A surface Al atom (bonded to 5 O, and to O of the adsorbate; 1.9 Å below the adsorbate-free surface's top heavy atom) beside intact adsorbed SiMe3(OEt) on a-Al2O3 functionalized with OH at 7.2 groups/nm² (adsorbed at a surface density of 0.90 × 10¹⁴ per cm²) was studied in r2SCAN ΔSCF on r2SCAN+rVV10 geometries (remark: its lab check passed, but had no case like this; one small patch, and a learned potential made the glass; the surface is metastable, as it has a lower form; its calibration, in a metal, may not carry over), where its binding energy Eb of the aluminum 2p3/2 level with respect to the vacuum level of the surface without adsorbates (calibrated to one measured line) equals 79.97 eV.